At the sX-LDA level, the Al2WO6 (11-20) surface (P-31m, trigonal) (9.5 Å film) shows an electron affinity of 5.23 eV.
According to r²SCAN, the (110) surface of TiSnS4 (Imma) (7.5 Å film) has an electron affinity of 5.51 eV.
According to r²SCAN, the ordered Ge0.75Si0.25 (110) surface (I-42d, tetragonal) (11.9 Å film, hydrogen-capped) has an electron affinity of 3.28 eV.
According to DFT-LDA, the stannite Cu2CdSiTe4 (100) surface (I-42m, tetragonal) (12.2 Å film) has an electron affinity of 4.76 eV.
According to HSEsol, the Rb2ReCl6 (111) surface (Fm-3m, cubic) (11.5 Å film) (remark: not the ground state) has an electron affinity of 3.62 eV.
At the TASK level, the KScSe2 (11-20) surface (R-3m, rhombohedral) (9.9 Å film) shows an electron affinity of 2.22 eV.
According to MS1, the (001) surface of Ca3FeN3 (Cmcm) (9.9 Å film) has an electron affinity of 2.75 eV.
At the r²SCAN level, an isolated sheet of Sn3TeSeS4 (remark: doubtful) shows an electron affinity of 5.03 eV.
According to GGA-PBEsol, the Cs2CeCl6 (0001) surface (P-3m1, trigonal) (18.0 Å film) has an electron affinity of 5.18 eV.
According to mBEEF, an isolated sheet of Li2PtBr6 (P-31m, trigonal) (1 layer) has an electron affinity of 5.18 eV.
At the SCAN+rVV10 level, the V(Te) (q = 0) defect (6-fold site) in a sheet of ordered BiSbS1.5Te1.5 (20-atom cell) shows an electron affinity of 4.71 eV.
According to rVV10, an isolated sheet of NiO2 (P6_3mc, hexagonal) (2 layers) has an electron affinity of 7.16 eV.
At the GGA-PBEsol level, a (010) slab of PbS2 (about 10 Å thick) shows an electron affinity of 3.62 eV.
At the GGA-PBEsol level, the ordered Na0.5Li0.5BeP (11-20) surface (P-3m1, trigonal) (3.6 Å film) shows an electron affinity of 2.32 eV.
At the r²SCAN level, the Ga2GeTe (110) surface (I-42d, tetragonal) (16.8 Å film) shows an electron affinity of 3.97 eV.
According to r²SCAN, the Ag2AuVS4 (100) surface (I-42m, tetragonal) (5.5 Å film) has an electron affinity of 5.02 eV.